Computed values

## Cs2AgRuCl6 (Fm-3m)
r2SCAN+rVV10 shifted to the HSE06 gap results
absorption coefficient at 589 nm from direct transitions: 1.1 per μm
ideal solar cell efficiency for a 0.5 μm thick absorber with direct absorption only: 13.1 %

## Ba₂PrOsO₆ (Fm3̄m, No. 225)
r2SCAN shifted to the HSE06 gap results
absorption coefficient at 589 nm from direct transitions: 0.00 per μm
ideal solar cell efficiency for a 0.5 μm thick absorber with direct absorption only: 6.0 %

## SrEuMgWO₆ (F4̄3m, No. 216)
r2SCAN shifted to the HSE06 gap results
absorption coefficient at 589 nm from direct transitions: 30 per μm
ideal solar cell efficiency for a 0.5 μm thick absorber with direct absorption only: 25.6 %

## Tl4AgZn3F12 (Im-3m)
r2SCAN shifted to the HSE06 gap results
absorption coefficient at 589 nm from direct transitions: 8.6 per μm
ideal solar cell efficiency for a 0.5 μm thick absorber with direct absorption only: 27.1 %